Computed values

At the DFT-PBEsol level, NaBaZnBi (F-43m) (constrained to the NaBaHgBi lattice) shows a computed energy gap of 0.6 eV.
According to DFT-HSE06, Al₃SiCP₂N (Cm) has a volume of 15 Å3/atom.
At the SevenNet-l3i5 (machine-learned potential) level, NbCo₆Ti₅ (Cmmm) shows a lowest zone-center optical phonon frequency (negative if imaginary) of -42.27 cm-1.
According to SevenNet-l3i5 (machine-learned potential), SnSb₃ (R-3m) (+1% strain applied along the [11-20] axis) has a volume of 32 Å3/atom.